First-principles data

Task: estimate the GGA-PBEsol result for WMo5C6 (Amm2) (-1% uniaxial strain along [001]).
Answer: longest Mo bond length in the first coordination shell 2.186 angstrom and avg. transverse strain ε_T 0.227 %

Task: estimate the GGA-PBE result for Co2WMoO8 (P2, monoclinic) (-1.2% uniaxial strain along [100]).
Answer: longest Mo bond length in the first coordination shell 2.161 angstrom and avg. transverse strain ε_T 0.380 %

Task: estimate the LDA result for ordered W0.25Mo0.75N (Imm2, orthorhombic) (-3.6% uniaxial strain along [001]).
Answer: longest Mo bond length in the first coordination shell 2.185 angstrom and avg. transverse strain ε_T 0.886 %

Q: What does PBE+D3(BJ) give for W3MoSe4Te4 (Pmm2, orthorhombic) (+1% uniaxial strain along [001])?
A: The longest Mo bond length in the first coordination shell is 2.722 angstrom and the avg. transverse strain ε_T is -0.197 %.

Task: estimate the GGA-PBE result for WMoO6 (Cmm2) (+1% uniaxial strain along [010]).
Answer: longest Mo bond length in the first coordination shell 1.791 angstrom and avg. transverse strain ε_T -0.372 %

Task: estimate the r²SCAN result for MoAg (Cmmm, orthorhombic) (-1.6% biaxial strain in the (100) plane).
Answer: longest Mo bond length in the first coordination shell 3.063 angstrom and ε_zz (z normal to the (100) plane) 2.702 %

Task: estimate the r2SCAN+rVV10 result for ordered W0.25Mo0.75S2 (Pmm2, orthorhombic) (+2% biaxial strain in the (010) plane).
Answer: longest Mo bond length in the first coordination shell 2.429 angstrom and ε_zz (z normal to the (010) plane) -0.808 %

Q: What does r²SCAN give for W2Mo2Ru3Rh (Pm, monoclinic) (-1.2% uniaxial strain along [100])?
A: The longest Mo bond length in the first coordination shell is 2.774 angstrom and the avg. transverse strain ε_T is 0.404 %.

Q: What does GGA-PBE give for TaNbMo2P4 (Imm2, orthorhombic) (-1.6% biaxial strain in the (100) plane)?
A: The longest Mo bond length in the first coordination shell is 2.461 angstrom and the ε_zz (z normal to the (100) plane) is 1.548 %.

Q: What does GGA-PBEsol give for Mo2Re (Fmmm) (-2% biaxial strain in the (001) plane)?
A: The longest Mo bond length in the first coordination shell is 2.728 angstrom and the ε_zz (z normal to the (001) plane) is 1.965 %.

Q: What does GGA-PBEsol give for Ta5MoC6 (C2/m, monoclinic) (at 5 GPa)?
A: The longest Mo bond length in the first coordination shell is 2.203 angstrom and the relative volume variation is -1.400 %.

Task: estimate the PBE+D3(BJ) result for Mo2ReS6 (Cm) (-4.5% biaxial strain in the (001) plane).
Answer: longest Mo bond length in the first coordination shell 2.392 angstrom and ε_zz (z normal to the (001) plane) 3.025 %